First-principles data

formula  system  theory  remark  result
breaking of the Si–N bond by aqueous H3PO4 plus H3O⁺ in a Si(OSiH3)3-NHSiH3 cluster representing silicon oxynitride  3 further explicit waters, etchant at 1 mol/L, its parts already together, associative path  ωB97M-V/C-PCM//B3LYP-D4  this method missed its lab check  Gibbs energy of the reactant complex relative to the separated reactants (25 °C) 37.4 kJ/mol; Gibbs energy of the first transition state relative to the separated reactants (Si-O forms, 25 °C) 37.8 kJ/mol; Gibbs energy of the intermediate relative to the separated reactants (adduct, 25 °C) 24.8 kJ/mol; Gibbs energy of the second transition state relative to the separated reactants (Si-N breaks, 25 °C) 36.5 kJ/mol; Gibbs energy of the product complex relative to the separated reactants (25 °C) -34.9 kJ/mol
scission of the silicon–oxygen bond of Si(OH)3-OB(OH)2, a cluster model of borosilicate glass, by HF2⁻ accompanied by NH4⁺ in water  3 further explicit waters, etchant at 1 mol/L, its parts already together, associative path  PBE0-D3(BJ)/SMD//B3LYP-D4  this method missed its lab check  Gibbs energy of the reactant complex relative to the separated reactants (25 °C) 1.7 kJ/mol; Gibbs energy of the first transition state relative to the separated reactants (Si-F forms, 25 °C) 40.3 kJ/mol; Gibbs energy of the first intermediate relative to the separated reactants (adduct, 25 °C) 25.4 kJ/mol; Gibbs energy of the second transition state relative to the separated reactants (2 H transfers, 25 °C) 33.5 kJ/mol; Gibbs energy of the second intermediate relative to the separated reactants (adduct, 25 °C) 30.0 kJ/mol; Gibbs energy of the third transition state relative to the separated reactants (Si-O breaks, 25 °C) 34.5 kJ/mol
SiH3-SiH3 silicon cluster model with its Si-Si bond oxidized by Cl2 in aqueous solution  3 further explicit waters, etchant at 1 mol/L, one-step oxidation  r2SCAN-D4/SMD//B3LYP-D4  this method missed its lab check  Gibbs energy of the reactant complex relative to the separated reactants (25 °C) 29.7 kJ/mol; Gibbs energy of the transition state relative to the separated reactants (Si-O forms, Si-Cl forms, Si-Si breaks, Cl-Cl breaks and 2 H transfers, 25 °C) 77.8 kJ/mol; Gibbs energy of the product complex relative to the separated reactants (25 °C) -349.0 kJ/mol
the aqueous cleavage of the Mo-O bond of MoO2(OH)-OMoO2OH (a cluster model of MoO3) by HF  6 further explicit waters, etchant at 1 mol/L, a path on which the metal first binds the new group  PBE0-D3(BJ)/SMD//B3LYP-D4  this method missed its lab check; includes the metal's uptake of water; the metal may hold too few waters; forms with a further bridge, which can be much lower, were left out  Gibbs energy of the reactant complex relative to the separated reactants (25 °C) 22.0 kJ/mol; Gibbs energy of the first transition state relative to the separated reactants (Mo-F forms and H transfer, 25 °C) 24.3 kJ/mol; Gibbs energy of the first intermediate relative to the separated reactants (with the bond whole and a new group other than water on the metal, 25 °C) -3.7 kJ/mol; Gibbs energy of the second transition state relative to the separated reactants (H transfer, 25 °C) 3.1 kJ/mol; Gibbs energy of the second intermediate relative to the separated reactants (with the bond whole and a new group other than water on the metal, 25 °C) 18.3 kJ/mol; Gibbs energy of the third transition state relative to the separated reactants (Mo-O breaks, 25 °C) 31.8 kJ/mol
the aqueous cleavage of the Si-H bond of SiH2(GeH3)-H (a cluster model of SiGe) by OH⁻ with N(CH3)4⁺  3 further explicit waters, etchant at 1 mol/L, its parts already together, associative path  r2SCAN-D4/SMD//B3LYP-D4  this method missed its lab check  Gibbs energy of the reactant complex relative to the separated reactants (25 °C) 26.8 kJ/mol; Gibbs energy of the first transition state relative to the separated reactants (Si-O forms, 25 °C) 45.4 kJ/mol; Gibbs energy of the first intermediate relative to the separated reactants (adduct, 25 °C) 23.7 kJ/mol; Gibbs energy of the second transition state relative to the separated reactants (Si-H breaks, 25 °C) 66.8 kJ/mol; Gibbs energy of the second intermediate relative to the separated reactants (with the bond broken and a new group on the center, 25 °C) 41.3 kJ/mol; Gibbs energy of the product complex relative to the separated reactants (25 °C) -61.9 kJ/mol
aqueous cleavage of the Si-O bond of SiF-O at a corner of the cube Si8O12, whose other corners bear H (a cluster model of SiO2) by HF with H3O⁺  3 further explicit waters, etchant at 1 mol/L, its parts already together, associative path  LC-ωPBE-D3(BJ)/SMD//B3LYP-D4  this method missed its lab check  Gibbs energy of the reactant complex relative to the separated reactants (25 °C) 32.1 kJ/mol; Gibbs energy of the first transition state relative to the separated reactants (Si-F forms and H transfer, 25 °C) 77.7 kJ/mol; Gibbs energy of the intermediate relative to the separated reactants (adduct, 25 °C) 64.1 kJ/mol; Gibbs energy of the second transition state relative to the separated reactants (Si-O breaks and H transfer, 25 °C) 63.7 kJ/mol; Gibbs energy of the product complex relative to the separated reactants (25 °C) 29.2 kJ/mol
the aqueous cleavage of the Ge-Ge bond of GeH2(OH)-GeH3 (a cluster model of germanium) by water (helped by NH3)  3 further explicit waters, etchant at 1 mol/L, associative path  LC-ωPBE-D3(BJ)/SMD//B3LYP-D4  this method missed its lab check  Gibbs energy of the reactant complex relative to the separated reactants (25 °C) 19.7 kJ/mol; Gibbs energy of the first intermediate relative to the separated reactants (adduct, 25 °C) 54.5 kJ/mol; Gibbs energy of the second transition state relative to the separated reactants (Ge-Ge breaks, 25 °C) 118.0 kJ/mol; Gibbs energy of the second intermediate relative to the separated reactants (with the bond broken and a new group on the center, 25 °C) 103.2 kJ/mol; Gibbs energy of the third transition state relative to the separated reactants (H transfer, 25 °C) 119.8 kJ/mol; Gibbs energy of the product complex relative to the separated reactants (25 °C) 14.5 kJ/mol
acid-promoted Si-C bond cleavage of Si(OH)3-C2H5 by H3O⁺ in aqueous solution, a cluster model for as-deposited and plasma-treated low-k dielectrics  3 further explicit waters, etchant at 1 mol/L, dissociative path  LC-ωPBE-D3(BJ)/SMD//B3LYP-D4  this method missed its lab check; probably too high, as the hydronium must stay beside the bond  Gibbs energy of the reactant complex relative to the separated reactants (25 °C) 29.7 kJ/mol; Gibbs energy of the first transition state relative to the separated reactants (Si-C breaks and H transfer, 25 °C) 173.4 kJ/mol; Gibbs energy of the intermediate relative to the separated reactants (with the bond broken and nothing in its place, 25 °C) 134.7 kJ/mol; Gibbs energy of the product complex relative to the separated reactants (25 °C) -53.5 kJ/mol